{"formula": "180° domain wall on the (010) plane of Pca2_1 Hf0.5Zr0.5O2", "case": "with the tetragonal pattern reversed and the polar layers in register, which is locally Pbca, cations ordered in planes that alternate along a", "xc": "PBEsol", "remark": "not checked against measurements", "domain wall energy [mJ/m²]": -24, "barrier for rigid one-step wall motion, O staying in its cation tetrahedron [mJ/m²]": 514.6, "change in polarization across the wall, with oxygen staying in its cation tetrahedron [μC/cm²]": 109.0}
{"formula": "the aqueous reaction HF + GeHF(GeH3)2 → GeHF2(GeH3) + GeH4", "case": "undissociated molecules at 1 mol/L in pure water, no explicit solvent", "xc": "ωB97M-V/C-PCM//B3LYP-D4", "remark": "checked against only a few measurements", "Gibbs free energy of reaction at 25 °C [kJ/mol]": -38.4}
{"formula": "the gas-phase reaction Ge(iPr-amd)2 + H2O → Ge(OH)(iPr-amd) + HiPr-amd", "case": "iPr-amd: N,N'-diisopropylacetamidinato", "xc": "transition-state theory on PBE0-D3(BJ)", "remark": "not checked against measurements; the reactants first form a complex; the barrier from the reactants' complex may be much higher", "common logarithm of the pseudo-unimolecular rate constant in s⁻¹ at 200 °C with the co-reactant at 100 Pa": 2.5, "common logarithm of the pseudo-unimolecular rate constant in s⁻¹ at 300 °C with the co-reactant at 100 Pa": 2.4, "common logarithm of the pseudo-unimolecular rate constant in s⁻¹ at 400 °C with the co-reactant at 100 Pa": 2.4}
{"formula": "diffusion of the Al vacancy along the coincidence interface of RuAl(110) with Ti-terminated TiN(111)", "case": "13:21 surface unit cells, twist angle 11.3°, in-plane strain in TiN of 1.7% and -1.2%", "xc": "RPBE", "remark": "the same calculation in r2SCAN missed its lab check; an idealized interface", "migration energy barrier in the [001] direction [eV]": 2.36, "migration energy barrier in the [1-10] direction [eV]": 2.36}
{"formula": "α-AlF3(11-20)", "case": "ligand transfer F* + HCl → Cl* + HF, which hands Cl to a top Al atom (originally bonded to 5 F), 1.39 nm² cell", "xc": "r²SCAN+rVV10", "TS Bader partial charge on the reacting Al atom [e]": 2.64, "TS Bader partial charge on the reacting F atom [e]": -0.80, "TS Bader partial charge on the reacting H atom [e]": 0.53, "TS Bader partial charge on the reacting Cl atom [e]": -0.56}
{"formula": "gas-phase formation of a rearranged O2CH⁺ ion via e⁻ + Fe(O2CH)2 → Fe(O2CH) + O2CH⁺ + 2e⁻", "xc": "PBE0-D3(BJ)//ωB97X-D3(BJ)", "remark": "not checked against measurements; a ground state's spin is unsure", "0 K thermochemical limit for the reaction [eV]": 12.41}
{"formula": "Ge", "sg": "Fd-3m", "case": "interstitial Li at the intrinsic stacking fault on (111), charge +1, relative to its lowest site in the bulk", "xc": "PBEsol on rescaled r²SCAN geometries (VASP)", "remark": "not checked against measurements; the reference site may not be converged", "segregation energy at a site with 6 germanium neighbours, 1.6 Å from the fault centre [eV]": -0.119}
{"formula": "wurtzite-type Al0.75Sc0.25N containing Hf at 6.25% of cation sites and charge-balancing cation vacancies at 2.08% of cation sites", "case": "no applied stress, one SQS realization with cell contents Al32Sc12Hf3N48, uniformly poled (one domain)", "xc": "HSE06", "remark": "not checked against measurements", "piezoelectric stress coefficient e33 [C m⁻²]": 2.77, "piezoelectric stress coefficient e31 [C m⁻²]": -0.66, "piezoelectric stress coefficient e15 [C m⁻²]": -0.20, "piezoelectric stress constant e31,f of a clamped thin film [C m⁻²]": -2.30}
{"formula": "cubic AlRu", "sg": "Pm-3m, No. 221", "case": "substitutional V on the Al site at the [001](110) unstable stacking fault", "xc": "RPBE on r²SCAN geometries", "remark": "not checked against measurements; the reference site may not be converged; the straight path's top, though a path that relaxes sideways is lower", "ΔE_seg (site adjacent to the fault plane, nearest position, negative = segregation favored) [eV]": 0.446, "segregation energy at the lowest-energy site near the fault (negative = bound) [eV]": -0.001}
{"formula": "amorphous InGaZnO4 of low density (4.75 g/cm³)", "case": "Ga atom (bonded to 5 O at 1.86 to 2.01 Å), defect-free, quenched sample 4", "xc": "r²SCAN with semicore states", "remark": "such values missed their lab check; a learned potential made the glass; the sign means little, as η is near 1", "⁷¹Ga quadrupole coupling C_Q (eQV_zz/h) [MHz]": -8.7}
{"formula": "COOH* dissociation to COH* + O* at the (110) surface of molybdenum", "xc": "rev-vdW-DF2", "remark": "not checked against measurements", "reaction energy for separately adsorbed reactants and products [eV]": -1.47}
{"formula": "gas-phase dissociative ionization e⁻ + CuCp(C2H4) → Cu(C2H4) + Cp⁺ + 2 e⁻", "xc": "PBE0-D3(BJ)//ωB97X-D3(BJ)", "remark": "not checked against measurements", "0 K thermochemical limit for the reaction [eV]": 11.97}